Calculated properties

formula, symmetry, system, functional, remark, result
bare p(2×2) buckled-dimer (100) surface of silicon modified by adding 10.2 bromine atoms per square nanometer, -, "recoil ejection of Br from the surface, kick along the outward normal to the Br atom, which has 1 Br-Si bond to the surface and is outermost, 1.18 nm² cell at 0 K, one trajectory after a recoil of 3.014 eV, the departing fragment being the kicked atoms with any ligands that hung on them, less any that have broken away", r²SCAN molecular dynamics, -, M_frag (atomic spheres) at 375.07 fs 0.12 μ_B
"β-Si3N4(0001) (6.0 NH2/nm², 6.0 NH/nm²)", -, "O atom (in C3NiO3; bonded to C; one of 3 alike) of the adsorbed product of the step Ni(CO)4 → Ni(CO)3* + CO, at a coverage of 0.67/nm²", HSE06 ΔSCF on r²SCAN+rVV10 geometries, "not checked against measurements; the product may have lower forms; less sure, as electrons probably drifted into a level that the hole pulls down", O 1s binding energy shift relative to O bonded to C in gas-phase Ni(CO)4 -2.69 eV
amorphous SnO2 network, -, "one He atom, at one cell's bottleneck, in a ring of 4 Sn and 4 O atoms, centred 1.54 Å from the nearest atom of the undisturbed glass, closest contact He to O 1.95 Å", r²SCAN on r²SCAN+rVV10 geometries, not checked against measurements; a learned potential made the glass; bonds of the glass change, "activation energy for permeation, from the gas phase to the top of the easiest path through the glass 1.56 eV; energy barrier for diffusion along the easiest path through the glass (highest point minus lowest-energy site) 1.16 eV"
monoclinic ZrO2, P21/c, "Ir on Zr's site, charge 0, spin 1/2, about C1 symmetry, nucleus: O with 1 Ir at 1.98 Å and 2 Zr at 2.08 to 2.11 Å, 1.98 Å from the atom with the most spin", PBEsol on HSE06 geometries, -, ¹⁷O Fermi contact term -2.18 MHz; anisotropic part b of the ¹⁷O hyperfine interaction (A∥ = a_iso + 2b) -4.76 MHz; electric quadrupole interaction constant eQV_zz/h of O-17 -5.14 MHz; local spin population from Voronoi analysis 0.026 electrons